Simulation summary

Calculations on LiMg2InTe3 [P3m1] with r²SCAN+rVV10 yield a net spin moment of 0.00 μ_B/atom. With r2SCAN, we obtain for K2Mg2(SO4)3 [P213] a net spin moment of 0.00 μ_B/atom. Calculations on 1T-TiS2 with r²SCAN+D4 yield a net spin moment of 0.00 μ_B/atom. With r2SCAN, we obtain for Na2LiSbS4 [I-42m] a net spin moment of 0.00 μ_B/atom. With r²SCAN+rVV10, we obtain for CsNbS3 [Cmc21] a net spin moment of 0.00 μ_B/atom. Calculations on CuBr-IV [P4/nmm] with optB86b-vdW yield a net spin moment of 0.00 μ_B/atom. Calculations on Zr2SnSb3 [P-4m2] with PBEsol yield a net spin moment of 0.00 μ_B/atom. With r²SCAN+rVV10, we obtain for ZnIn2S4 [P3m1] a net spin moment of 0.00 μ_B/atom. Calculations on Li5Au5Zn6Al4 [I4] with r2SCAN yield a net spin moment of 0.00 μ_B/atom. With r²SCAN+D4, we obtain for Cu2UO2Cl4 [I4/m] a net spin moment of 0.00 μ_B/atom. Calculations on BaZnAsP [P4/nmm] with r²SCAN+rVV10 yield a net spin moment of 0.00 μ_B/atom. With r2SCAN, we obtain for TiCuAl2 [P4/mmm] a net spin moment of 0.00 μ_B/atom.